Formula  Symmetry  Case  Method  Remark  Result
bixbyite In₂O₃  -  Mg replacing In, charge state -1, at the In site with 6 O neighbors at 2.18 Å  r²SCAN  -  average net Bader charge of 6 oxygen atoms at a distance of 2.1 Å from the defect centre -1.33 e; average net Bader charge of 6 indium atoms at a distance of 3.3 Å from the defect centre 1.92 e; average net Bader charge of 3 indium atoms at a distance of 3.8 Å from the defect centre 1.92 e
OH-terminated amorphous Al₂O₃ (7.2 OH nm⁻²)  -  O atom (in CO2; bonded to C; accepting 2 H bonds from O) of reacted CO2 (turned into CHO3 (with OH from the slab, on Al)), coverage 0.90 × 10¹⁴ cm⁻²  r2SCAN on r2SCAN+rVV10 geometries  one small patch, and a learned potential made the glass; the surface is metastable, as it has a lower form; other products may be lower  atoms-in-molecules (AIM) charge on O in the ground state -1.25 e; Q_Bader of O (final state, incl. core-hole charge) -0.69 e; Bader electrons gained by the adsorbate upon core-hole creation (overestimates the charge transfer) 0.29
alpha-quartz SiO₂  -  complex formed by F replacing O and a missing Si atom, charge -1, atom: O with 1 O at 1.48 Å and 1 Si at 1.69 Å, 1.2 Å from the defect  r²SCAN  -  QTAIM atomic charge of O in the ground state -0.76 e
baddeleyite (ZrO₂)  -  complex formed by C replacing O and Ge replacing Zr, net charge +2, at the O lattice position having 3 Zr atoms 2.05 to 2.16 Å away  r²SCAN  -  Bader charge on a single O atom at 2.1 Å from the defect centre -1.29 e; Bader charge on a single O atom at 2.2 Å from the defect centre -1.30 e; average net Bader charge of 3 oxygen atoms at a distance of 2.3 Å from the defect centre -1.33 e; Bader charge on a single Zr atom at 3.1 Å from the defect centre 2.61 e; Bader charge on a single O atom at 3.1 Å from the defect centre -1.29 e; Bader charge on a single O atom at 3.2 Å from the defect centre -1.31 e
clean TiN(100)  -  O atom (bonded to H and C, and to Ti of the surface; donating an H bond to N) of intact adsorbed iPrOH, coverage 0.86 × 10¹⁴ cm⁻²  r2SCAN on r2SCAN+rVV10 geometries  -  atoms-in-molecules (AIM) charge on O in the ground state -1.24 e
HfZrO₄  Pc  interstitial N, polar orthorhombic, layer-by-layer Hf/Zr ordering on (001), defect charge +1  r²SCAN  -  average net Bader charge of 3 oxygen atoms at a distance of 2.9 Å from the defect centre -1.34 e; Bader charge on a single O atom at 3.0 Å from the defect centre -1.35 e; Bader charge on a single Hf atom at 3.1 Å from the defect centre 2.66 e; average net Bader charge of 2 zirconium atoms at a distance of 3.2 Å from the defect centre 2.66 e; Bader charge on a single O atom at 3.3 Å from the defect centre -1.31 e; Bader charge on a single O atom at 3.4 Å from the defect centre -1.33 e
anatase TiO₂  I4₁/amd  Sc replacing Ti, charge -1, atom: O with 2 Ti at 1.90 to 1.91 Å and 1 Sc at 2.12 Å, 2.1 Å from the defect  r²SCAN  -  QTAIM atomic charge of O in the ground state -1.18 e; change in O Bader charge relative to the perfect crystal -0.02 e
4H-SiC  P63mc  interstitial F next to interstitial O, 4H polytype, charge +1, on the C site with 4 Si at 1.88 to 1.90 Å, atom: O with 1 C at 1.40 Å and 2 Si at 1.74 to 1.86 Å, part of the defect  r²SCAN  -  QTAIM atomic charge of O in the ground state -1.48 e
added oxygen atom in amorphous Ta₃₆Si₁₄N₅₀  -  in one cell, at the most stable site, with nearby atoms Si 1.73, Ta 2.00, Ta 2.64 Å away  r²SCAN  a learned potential made the glass  QTAIM charge on O -1.45 e; approximate partial molar volume of oxygen (per atom) -2.1 Å3; maximum host-atom displacement (Ta atom) 0.83 Å
baddeleyite-type HfO₂  -  complex formed by Si replacing Hf and interstitial N, charge -1, on the O site with 4 Hf at 2.14 to 2.25 Å, atom: O with 1 N at 1.45 Å and 2 Hf at 2.06 to 2.09 Å, 1.5 Å from the defect  r²SCAN  -  QTAIM atomic charge of O in the ground state -0.91 e; change in O Bader charge relative to the perfect crystal 0.44 e
InGaZnO₄  P2/m  complex formed by N replacing O and W replacing In, Ga and Zn ordered in rows, charge +2, on the In site with 6 O at 2.17 to 2.23 Å and the O site with 1 Ga at 1.94 Å and 3 In at 2.21 to 2.23 Å, atom: O with 1 W at 1.96 Å, 1 Zn at 2.09 Å and 2 In at 2.27 to 2.31 Å, 2.0 Å from the defect  r²SCAN  -  QTAIM atomic charge of O in the ground state -1.23 e; change in O Bader charge relative to the perfect crystal 0.05 e
TiN(001)/a-Ta₂O₅/TiN(001) stack with 5.2 extra O atoms per nm²  -  O atom (bonded to 2 Ta at 1.81 to 2.03 Å with an angle of 132°; 3.7 Å into the amorphous Ta2O5 from the electrode's outer plane) in a stack  r²SCAN  one small model of the interface  oxygen net charge from Bader partitioning of the ground-state density -1.15 e; increase in electron population on the core-hole atom from states within about 1 eV of the Fermi energy 0.00
W(110)/a-SiO₂/W(110) MIM structure with 1.8 added oxygen atoms per nm²  -  O atom (bonded to 1 Si at 1.65 Å and 3 W at 2.17 to 2.25 Å; 1.4 Å outside the electrode's outer plane) in a stack  r²SCAN  one small model of the interface; the stack has a lower, rebuilt form  oxygen net charge from Bader partitioning of the ground-state density -1.49 e
rhombohedral LaAlO3  R-3c  interstitial H, charge +1  r²SCAN  -  Bader charge on a single O atom at 1.0 Å from the defect centre -1.48 e; Bader charge on a single O atom at 1.7 Å from the defect centre -1.54 e; Bader charge on a single Al atom at 2.0 Å from the defect centre 2.51 e; Bader charge on a single O atom at 2.2 Å from the defect centre -1.56 e; Bader charge on a single Al atom at 2.4 Å from the defect centre 2.52 e; average net Bader charge of 2 lanthanum atoms at a distance of 2.4 Å from the defect centre 2.13 e
bare Ru(0001) surface  -  O atom (bonded to 3 Ru of the surface) of the adsorbed product of the step RuO4 → RuO3* + O*, coverage 0.99 × 10¹⁴ cm⁻²  r2SCAN on r2SCAN+rVV10 geometries  the product may have lower forms  atoms-in-molecules (AIM) charge on O in the ground state -0.83 e; Q_Bader of O (final state, incl. core-hole charge) -0.64 e; Bader electrons gained by the adsorbate upon core-hole creation (overestimates the charge transfer) 0.82
bare Ir(111) surface  -  O atom (bonded to 2 H, and to Ir of the surface) of intact adsorbed H2O, coverage 0.98 × 10¹⁴ cm⁻²  r2SCAN on r2SCAN+rVV10 geometries  -  atoms-in-molecules (AIM) charge on O in the ground state -1.22 e; Q_Bader of O (final state, incl. core-hole charge) -0.96 e; Bader electrons gained by the adsorbate upon core-hole creation (overestimates the charge transfer) 0.46